First-principles data

Nb4Mo2Si3Ge [Amm2]
functional: r2SCAN
atomic volume: 15.5 Å³ per atom

orthorhombic Y6Co2Zn [Immm, orthorhombic], Mn atom occupying a Co lattice site (9-fold site), 1 out of 8
functional: r2SCAN
remark: doubtful
unit cell dimension a: 9.319 angstrom
lattice constant b: 9.676 angstrom
c lattice constant: 9.980 angstrom
average nearest-neighbor distance at the doped site: 2.215 angstrom
atomic volume change ΔΩ/Ω0: 2.690 %

orthorhombic Hf10ZrTiSn4Ge2 [Imm2, orthorhombic]
functional: SevenNet-0 (machine-learned potential)
formation energy: -0.47 eV atom⁻¹

monoclinic CaCr2O6 [C2/m, monoclinic], Y atom occupying a Ca lattice site, 1 out of 4
functional: r2SCAN
M_tot per cell: 9 Bohr magnetons
maximum spin magnetic moment on a single atom: 1.409 Bohr magnetons

Co3Ag2Al [C2/m], (100) surface, 16.2 Å film
functional: r2SCAN
remark: doubtful: the cells may differ in a second way, such as a distortion that only some of them made, so their differences needn't come from the stated change
DOS near EF (about ±0.2 eV): 0.582 states/eV per atom
spin polarization near the Fermi level: -48.04 %

monoclinic TaMoS2Te2 [Pm, monoclinic]
functional: OFR2
DOS near EF (about ±0.4 eV): 0.563 states/eV per atom

tetragonal Rb2VF2Br4 [I4/mmm, tetragonal], (100) face, 11.2 Å slab
functional: PBEsol
electron affinity χ: 5.55 eV

orthorhombic Zr2MoGe6 [C222, orthorhombic]
functional: PET-OMAD-S (machine-learned potential)
lowest ω_opt(Γ) (< 0 if imaginary): 94.21 cm-1

PdNiCu2 [R-3m], (10-10) surface, 6.7 Å film
functional: HSE06
theoretical band gap: 0.00 eV

orthorhombic Sc2IrCoGa4 [Amm2, orthorhombic], (010) face, 8.1 Å slab
functional: HSE06
DOS near EF (about ±0.2 eV): 0.455 states/eV per atom

SrPbSe2 [R-3m]
functional: r2SCAN
formation energy: -1.51 eV atom⁻¹

orthorhombic W3Mo2Ni [Amm2, orthorhombic], (010) face, 6.4 Å slab
functional: HSE06
theoretical band gap: 0.00 eV